At the transition-state theory on HSE06-D3(BJ) on r2SCAN+rVV10 geometries level, a single Cl$_2$ molecule on freestanding graphene with a pore formed by removing one six-carbon ring and substituting O for the 6 edge atoms (remark: not checked against measurements; rough, by a factor of ten or more; no tunnelling) shows a log10 k (through-sheet barrier-crossing rate k in s⁻¹ per opening, from gas at 1 bar, 25 °C) of -3.2 and a log10 k (through-sheet barrier-crossing rate k in s⁻¹ per opening, from gas at 1 bar, 400 °C) of 1.4.